DFT results

compound & symmetry & case & theory & remark & result \\
\hline
Mo3ReS4Se4 & P3m1 & - & DFT (r2SCAN) & doubtful: it includes the strain energy of another functional's geometry & formation energy -0.68 eV/atom \\
Sr$_2$BiAsO$_6$ & I4/m & biaxial ε$_∥$ = -4.5%, (001) plane & DFT-PBE & doubtful & hole mass (harmonic mean over directions) 1.528 m_e \\
AuS & F$\bar{4}$3m & - & DFT-PBEsol & - & density 8.834 g/cm³; mean distance to the nearest neighbour 2.409 Å; lattice constant a 5.563 Å; shortest distance from Au to another atom 2.409 Å \\
ScAlN2 & C2/m & -3% uniaxial strain along [001], other dimensions held & hybrid DFT (HSE06) & - & calculated band gap 1.71 eV \\
Ga$_4$N$_3$P & P3m1 & - & DFT (r2SCAN) & - & lattice constant a 3.341 Å; lattice constant c 11.07 Å; density 5.462 g/cm³; mean distance to the nearest neighbour 1.997 Å \\
4H-SiC & P6$_3$mc & biaxial ε$_∥$ = +1.5%, (0001) plane & DFT-PBE & - & energy relative to the unstrained cell 8.191 meV/atom; mean in-plane stress, positive in tension 8.173 GPa \\
MgSnTe2 & P4/mmm & - & MACE-MPA-0 (machine-learned potential) & - & bulk modulus 37 GPa \\
NaAlTe$_2$ & Amm2 & - & PBE+D3(BJ) & - & density 4.586 g/cm³; mean distance to the nearest neighbour 2.760 Å; lattice constant a 3.874 Å; lattice constant b 3.857 Å; lattice constant c 14.79 Å; mean distance from the Na site to its 5 nearest neighbours 3.106 Å \\
Mg2CdSbCl3 & P4/mmm & - & PET-OMAD-S (machine-learned potential) & - & shear modulus (Hill average) 26.49 GPa; Young's modulus (Hill average) 67.32 GPa; elastic constant C11 88.17 GPa; elastic constant C12 18.99 GPa; elastic constant C13 30.54 GPa; elastic constant C33 108.4 GPa \\
ordered CsCl$_{0.5}$Br$_{0.5}$ & P4/mmm & biaxial ε$_∥$ = +3.6%, (001) plane & PET-OMAD-S (machine-learned potential) & - & lowest optical phonon at the zone centre (negative if imaginary) 27.39 cm⁻¹ \\
ScInGa$_2$O$_6$ & P$\bar{3}$m1 & - & LAK & - & hole mass (harmonic mean over directions) 2.401 m_e \\
Li$_6$MoO$_6$ & R$\bar{3}$ & - & DFT (r2SCAN) & - & volume 9.7 Å³/atom \\